Computed values

| Formula | Symmetry | Case | Theory | Remark | ΔE (vs. C2/m phase) [meV per atom] |
|---|---|---|---|---|---|
| HfZrO4 | I41/a | - | MACE-MPA-0 (machine-learned potential) | - | -32.03 |
| 6H-silicon carbide | P6_3mc | starting from the P63mc structure | GGA-PBE | doubtful: it includes the strain energy of another functional's geometry | -715.6 |
| cubic selenium | Pm-3m | - | PBE+D3(BJ) | doubtful | 2.58 |
| rhombohedral alumina | R3m | - | DFT-LDA | - | 65.66 |
| alpha-Bi2Pd | - | starting from the P-1 structure | GGA-PBE | doubtful: it includes the strain energy of another functional's geometry | -0.01 |
| rhombohedral ordered Zr0.5Ti0.5N | R-3m | - | r²SCAN | doubtful: it includes the strain energy of another functional's geometry | -10.53 |
| orthorhombic titanium dioxide | Pnma | - | PW91 | doubtful: it includes the strain energy of another functional's geometry | 15.28 |
| tetragonal Ta2S5 | I4/mmm | - | rSCAN | doubtful: it includes the strain energy of another functional's geometry | 188.1 |
| LiCuO2 | Cmcm | - | GGA-PBEsol | - | 58.84 |
| tetragonal tantalum pentoxide | I4/mmm | - | MACE-MPA-0+D3(BJ) (machine-learned potential) | - | 147.3 |
| SnSi2 | P6/mmm | - | rSCAN | doubtful: it includes the strain energy of another functional's geometry | 482.9 |
| cubic niobium diarsenide | Pa-3 | - | SCAN | doubtful: it includes the strain energy of another functional's geometry | 740.5 |
| NbO2 | I41/a | - | GGA-PBEsol | - | -44.87 |
| cubic double perovskite Ba2BiTaO6 | - | - | MACE-MPA-0+D3(BJ) (machine-learned potential) | - | 18.12 |
| tetragonal aluminum tantalate | I4_1md | - | DFT-LDA | doubtful: it includes the strain energy of another functional's geometry | 24.18 |
| hexagonal MgAg2 | P6_3/mmc | - | EAM (force field) | - | 31.73 |
| Pb2SSe | P4/mmm | - | GGA-PBEsol | - | 7.57 |
| ilmenite-type zinc metastannate | R-3 | - | SevenNet-l3i5 (machine-learned potential) | - | -4.47 |
| orthorhombic LuInO3 | Pnma | - | GGA-PBE | - | 6.72 |
| hexagonal InSn | P6_3/mmc | - | revPBE | doubtful: it includes the strain energy of another functional's geometry | 83.75 |
| trigonal ordered Mg0.5Zn0.5O | P3m1 | - | rigid-ion Morse (force field) | - | 95.74 |
| α-gallium oxide | - | - | GGA-PBE | doubtful: it includes the strain energy of another functional's geometry | -23.99 |
| A-type gadolinium oxide | - | - | r²SCAN | doubtful: it includes the strain energy of another functional's geometry | 10.32 |
| cubic bismuth disulfide | Pa-3 | - | PBE+D3(BJ) | - | 294.4 |